Calculated properties

When the sulfur atom adsorbed on the Ni/Si termination of NiSi(111) (axes b < a < c, 1.3 S atoms/nm², most stable site) is calculated with rev-vdW-DF2, the wavenumber ν̃ of the lowest of three localised sulfur vibrations in a static lattice is 109 1/cm, the middle of three vibrational eigenfrequencies with only the S atom free to move is 214 1/cm and the ν$_{max}$(S) (highest of 3 modes, fixed host) is 304 1/cm. When an O substitutional on Te in rhombohedral GeTe is calculated with DD-RSH-CAM (remark: this charge state isn't settled), the minimum O–Ge interatomic distance in charge state 0 is 1.83 Å, the off-center distance of the O dopant, charge state 0 is 0.86 Å, the minimum O–Ge interatomic distance in charge state -2 is 1.86 Å and the off-center distance of the O dopant, charge state -2 is 1.18 Å. When a C substitutional on O in α-Al$_2$O$_3$ (lowest formation energy configuration for each q) is calculated with hybrid DFT (HSE06) (remark: not checked against measurements), the P$_{min}$ (q = -2, E$_F$ at VBM), lowest principal value of the elastic dipole tensor P$_{ij}$ (P > 0 for expansion) is 8.7 eV, the intermediate principal component of the defect elastic dipole in charge state -2, Fermi energy at the valence-band maximum, positive for a defect that expands the host is 22.9 eV and the highest elastic dipole principal value for the defect with charge -2, Fermi level at the top of the valence band (expansion positive) is 28.6 eV. We ran r2SCAN+rVV10 on a copper film strained to the in-plane lattice constant of bare ZrN(100) (3-layer film) and found that its Φ is 4.50 eV, its d$_{min}$(first layer–N_sub) is 1.98 Å, its q$_{Bader}$ per atom (first layer) is -0.05 e, its layer-resolved Hirshfeld spin moment per atom of the top layer, absolute value is 0.00 μB and its d-band center of the top layer relative to the Fermi level is -2.08 eV. We ran RPBE on a 4-atom Ni cluster on bare cubic TaN(100), distorted (lowest form found, unreacted with the surface) (remark: the same calculation in r2SCAN+rVV10 missed its lab check; a much lower form may have been missed; a soft, vacancy-free slab, unlike the real crystal; the flat form isn't level) and found that its cluster binding energy per atom vs. separated adatoms on the surface (positive = bound) is 0.52 eV, its E$_{detach}$ (one atom to an isolated adatom) is 0.79 eV, its formation energy per atom relative to the bulk metal is 0.88 eV, its per-atom atomization energy of the supported cluster, to free atoms and the bare surface is 3.26 eV and its fragmentation energy into adsorbed clusters of 2 and 2 atoms is 0.84 eV. When a Sb substitutional on Al in ordered Ga$_{0.125}$Al$_{0.875}$N (Cm, #8) (ordered alloy, Wyckoff position 4b, coordinated by 4 N at an average distance of 1.89 Å) is calculated with DD-RSH-CAM (remark: a charge may not be stable), the zero-phonon transition energy for hole capture by the q = +1 defect is 3.75 eV, the Franck-Condon shift d$_{FC}$ for capture of a hole by a center of charge +1 is 1.20 eV, the ⟨ħω⟩ (h⁺ capture, initial q = +1) is 72 meV, the Huang–Rhys factor (lower bound) for hole capture in the +1 charge state is 16.7, the classical activation energy for non-radiative capture of a hole by the defect with charge +1 is 1.35 eV and the photoluminescence peak energy for radiative recombination of a valence-band hole with the defect in charge state +1 is 2.55 eV. We ran DFT (r2SCAN) on an O atom (bonded to 2 Ga and 1 Zn at 1.82 to 1.98 Å) in amorphous In-Ga-Zn-O (In:Ga:Zn = 1:4:1) (no defects, quench #2) (remark: such values missed their lab check; a learned potential made the glass; the sign means little, as η is near 1) and found that its nuclear quadrupole coupling constant C_Q of ¹⁷O is 3.95 MHz and its EFG asymmetry parameter η is 0.92. We ran B3LYP-D4/C-PCM on the second intermediate in the aqueous cleavage of the Si-Si bond of SiH3-SiH3 (a cluster model of silicon) by F⁻ with NH4⁺ (3 further explicit waters, etchant at 1 mol/L, its parts already together, associative path; at this point: with the bond broken and a new group on the center) and found that its r(Si–Si_leaving) is 4.059 Å, its silicon–fluorine distance in the new bond is 1.663 Å and its entering group–reaction centre–leaving group bond angle is 92 degrees. When gaseous HfCl4(NHMe2) (name: tetrachloro(dimethylamine)hafnium) is calculated with ωB97M-V//ωB97X-D3(BJ), the adiabatic minus vertical energy of the cation (relaxed cation is a loose complex of fragments) is -1.79 eV and the E(anion, optimized) − E(anion, neutral geometry) is -0.46 eV. When orthorhombic Pca21 HfO$_2$ in which Y atoms clustered next to one another take 12.5% of the metal sites and 3.12% of the O atoms are removed to balance the charge (at zero stress, Hf$_{28}$Y$_4$O$_{62}$ supercell without domain walls, tensor axes: 1 long axis, 3 along P (P = 0 in fluorite)) is calculated with DFT-PBEsol (remark: not checked against measurements; functionals disagree widely), the piezoelectric coefficient d$_{33}$ is 1.8 pm/V and the effective piezoelectric coefficient d33,f of a clamped film along c is 1.07 pm/V. When BBB* dissociation to B2* + B* at the (211) surface of rhodium is calculated with rev-vdW-DF2 (remark: not checked against measurements; the surface itself rearranges), the ΔE$_r$ (each adsorbed species calculated separately) is -0.30 eV. We ran transition-state theory on ωB97M-V//r2SCAN+rVV10 on the reaction O-HfCl3* + H2O → O-HfCl2(OH)* + HCl (co-reactant's ligand exchange; following O-H* + HfCl4 → O-HfCl3* + HCl; the grafted Hf is bonded to one O and one OH of the surface) on alpha-cristobalite SiO$_2$ (101) surface, single silanol coverage 4.9 /nm² (A = 1.63 nm² per surface cell) (remark: r2SCAN+rVV10 missed its lab check on barriers; the products lie above the transition state) and found that its log10[k(400 °C)/s⁻¹], starting from the adsorbed state is 6.8. When the Cl⁻ + Mg(OH)⁺ ion-pair channel of gas-phase MgCl(OH) under electron impact is calculated with PBE0-D3(BJ)//ωB97X-D3(BJ) (remark: not checked against measurements), the thermochemical threshold at 0 K is 8.69 eV. We ran r2SCAN+rVV10//rev-vdW-DF2 on CH$_3$CH(ads) → CH$_3$C(ads) + H(ads) on Si-terminated PtSi(011) (axes b < a < c) (remark: the same calculation in rev-vdW-DF2 missed its lab check) and found that its activation energy from the adsorbed reactant is 1.64 eV. When Hf(NO3)4 adsorbed on clean C54-TiSi$_2$(001) surface (A = 1.57 nm² per cell) is calculated with optB88-vdW//r2SCAN+rVV10 (remark: not checked against measurements; a lower, reacted state exists; a structure isn't fully relaxed; includes a rearrangement of the surface; its electronic state is in doubt; the slab has a lower form), the E$_{ads}$ of the molecule (negative = bound) is -3.95 eV. When a Ti interstitial in β-Si$_3$N$_4$ (charge +2, spin 1, about S6 symmetry, nucleus: Ti with 6 N at 2.39 Å, part of the defect and with the most spin) is calculated with DD-PBE0 on HSE06 geometries (remark: transition-metal guests' couplings missed their lab check; the orbital term is left out, and may be large), the anisotropic HFCC b(⁴⁷Ti) in A∥ = A$_{iso}$ + 2b is -0.30 MHz. When titanium-doped Hf$_{0.5}$Zr$_{0.5}$O$_2$, antipolar orthorhombic phase (Pbca), dopant concentration 6.25% of cation sites (epitaxial constraint: polar phase (001), biaxial strain 0%, orientation of lowest energy for this phase, 1 SQS, Hf$_{15}$Zr$_{15}$Ti$_2$O$_{64}$) is calculated with HSE06 on r2SCAN+rVV10 geometries (remark: not checked against measurements), the HOMO energy relative to the polar Pca2_1 film, anion-aligned is -0.12 eV and the ΔE$_{CBM}$ vs polar Pca21 film (anion alignment) is -0.12 eV. When gaseous TiHCl2⁻ (triplet, anion of: dichlorohydridotitanium) is calculated with ωB97M-V//ωB97X-D3(BJ) (remark: the singlet is spin-contaminated, so the true gap is probably about twice this), the S–T gap E$_{singlet}$ − E$_{triplet}$ (without ZPVE) is 0.30 eV. When the etch step (*Si)SiBr3 + HCl(g) → *SiH + SiBr3Cl(g) (HCl breaking the last Si-Si back bond) on hydrogen-terminated silicon (111) with one Si-H bond per top-layer atom (simulation cell of 1.15 nm²) is calculated with r2SCAN+rVV10 (remark: this method missed its lab check on barriers), the reaction barrier measured from the adsorbed initial state is 2.19 eV, the TS energy relative to isolated reactants is 1.98 eV, the activation energy of the reverse reaction starting from the adsorbed products is 2.64 eV and the overall E$_a$ (max. rise from any state to a later one, incl. desorption) is 2.19 eV. When gaseous Al(NEt2)3 (name: tris(diethylamido)aluminium) is calculated with B2GP-PLYP-D3(BJ)//ωB97X-D3(BJ), the IP_vert is 7.60 eV. When the reaction RuO4 → RuO3* + O* at a full inhibitor layer of 1,3-dimethylimidazol-2-ylidene (bound by IMe → C5H7N2* + ½ H2; 3.8 per nm²) on bare (0001) face of ruthenium (cell footprint 1.57 nm², gas pressure set to 10 Pa) is calculated with transition-state theory on rev-vdW-DF2//r2SCAN+rVV10 (remark: not checked against measurements; from a constrained structure, not a true saddle; its electronic state is in doubt; the inhibitors move aside, over an unknown barrier; the top may be a constrained point on the way into the layer; with estimated vibrations), the decadic logarithm of the reverse reaction rate constant, k in s⁻¹, at 250 °C is 8.0 and the log10 of the reaction probability per impingement at T = 250 °C is 0.0. We ran optB88-vdW//r2SCAN+rVV10 on the reaction Ge-H* + SiH2Cl2 → Ge-Cl* + SiH3Cl on H/Si$_{0.5}$Ge$_{0.5}$(100)-(2×1) (two H per dimer, one on each atom) (A = 1.22 nm² per cell) (remark: r2SCAN+rVV10 missed its lab check on barriers; one random arrangement of the alloy) and found that its energy barrier with respect to the adsorbed state is 1.17 eV and its E$_{TS}$ relative to the separated reactants is 0.78 eV. We ran harmonic transition-state theory on rev-vdW-DF2 on the reaction Ti(N(CH3)2)2* + H* → Ti(N(CH3)2)* + HN(CH3)2* on Al-terminated Al3Ti(110) (remark: this method missed its lab check on barriers; the saddle is only one stage's, and another may be higher; DFT didn't follow the whole path) and found that its log10 of the site-normalized forward rate constant in s⁻¹ at unit coverages, 200 °C is -2.8, its log10 of the site-normalized forward rate constant in s⁻¹ at unit coverages, 300 °C is 0.1 and its log10 of the site-normalized forward rate constant in s⁻¹ at unit coverages, 400 °C is 2.2. We ran CCSD(T)//ωB97X-D3(BJ) on the gas-phase ion-pair formation e⁻ + VMe2 → VMe⁺ + CH3⁻ + e⁻ (remark: not checked against measurements; a structure keeps a stray imaginary mode) and found that its thermochemical threshold at 0 K is 9.23 eV. We ran DFT (r2SCAN) on an interstitial Cu atom in a-SiOₓ (x = 1.75) (total charge +1, E$_F$ halfway between the band edges, sample mean over cells with the metal at each cell's lowest-energy site) (remark: not checked against measurements; the glass is a bond-switching model) and found that its incorporation energy with respect to bulk Cu is 2.69 eV and its solution energy relative to a free copper atom is -1.21 eV. We ran optB88-vdW//rev-vdW-DF2 on HiPr-amd adsorbed on Si-terminated NiSi2(111) (HiPr-amd: N,N'-diisopropylacetamidine) (remark: the same calculation in rev-vdW-DF2 missed its lab check) and found that its adsorption energy (negative values indicate binding) is -1.54 eV and its formation energy taking CH$_4$(g), NH$_3$(g) and H$_2$(g) as reference states is 5.09 eV. We ran DFT (r2SCAN) on a pair made of an In monovacancy and a Si substitutional on Ga in InGaZnO$_4$ (indium gallium zinc oxide) (P2/m, #10) (Ga and Zn ordered in rows, charge -2, on the In site with 6 O at 2.15 to 2.21 Å, atom: O with 1 Zn at 1.89 Å and 2 In at 2.05 to 2.06 Å, 2.4 Å from the defect) and found that its O Bader charge q (ground state) is -1.25 e and its change in O Bader charge relative to the perfect crystal is 0.03 e. When germanium interstitial in amorphous Al$_2$O$_3$ (total cell charge 0, mean over cells of the lowest-energy site) is calculated with DFT (r2SCAN) (remark: not checked against measurements; a learned potential made the glass), the incorporation energy with respect to bulk Ge is 2.95 eV and the solution energy relative to a free germanium atom is -0.93 eV. When an ordered monolayer of the amine C18H39N (R-NH2 → RNH2*, R = octadecyl) on Cu(100) (clean surface) (molecular coverage 4.51 nm⁻², 2 per periodic cell) is calculated with optB88-vdW on rev-vdW-DF2 geometries (remark: this kind of calculation missed its lab check; such changes were mostly too negative; noisy by about 0.05 eV), the ΔΦ is -2.67 eV. When HCl adsorbate on the clean (111) surface of gold (undissociated, 0.86 molecules/nm²) is calculated with r2SCAN+rVV10 (remark: this method missed its lab check; the real surface's reconstruction is left out), the E$_{ads}$ (negative for stable adsorption) is -0.26 eV. When HfCl4 adsorbed on a full inhibitor layer of acetylacetone (enol) (bound by Hacac + OH* → C5H7O2* + H2O; 3.3 per nm²) on non-crystalline HfO$_2$ with 6.7 surface OH groups per square nanometer (cell footprint 1.19 nm², gas pressure set to 10 Pa) is calculated with transition-state theory on HSE06-D3(BJ)//r2SCAN+rVV10 (remark: not checked against measurements; one patch of a glass that a learned potential made; the adsorbed precursor has a lower state, perhaps behind a barrier; with estimated vibrations), the log10 of the equilibrium fractional coverage by the intact molecule at 250 °C, ignoring reactions is -8.3. When an O atom (bonded to 3 In and 1 Zn; to 2 In and 1 Zn without the defect; 3.06 Å from the defect) at an O vacancy holding one H (charge +1; as H on metal; the missing O was bonded to 3 In and 1 Ga; nearest metals In at 2.0 Å, In at 2.2 Å, In at 2.3 Å, Ga at 2.8 Å and Zn at 3.2 Å) in amorphous In-Ga-Zn oxide (In:Ga:Zn = 3:1:2) is calculated with DFT (r2SCAN) (remark: not checked against measurements; a learned potential made the glass; without the cell's charged background, about 0.2 eV higher per unit of positive charge; with the core hole its sign may differ), the initial-state O 1s core-level binding energy shift relative to the O average in the defect-free film is 0.07 eV and the ΔE$_B$(O 1s, initial state) with respect to the same site in the defect-free cell is 0.02 eV.